Computed values

Crystal & Space group & Functional & Mean Co–neighbor distance (14 nearest neighbors) [angstrom] \\
\hline
Mg-Ti-Co-Rh compound Mg$_{3}$TiCoRh$_{3}$ & I2$_{1}$2$_{1}$2$_{1}$, orthorhombic & r2SCAN & 2.812 \\
Ta2NbCo2Mo4 & C2/m & PBEsol & 2.840 \\
Mg-Ti-Co-Rh compound Mg$_{3}$TiCo$_{3}$Rh & I2$_{1}$2$_{1}$2$_{1}$, orthorhombic & r2SCAN & 2.764 \\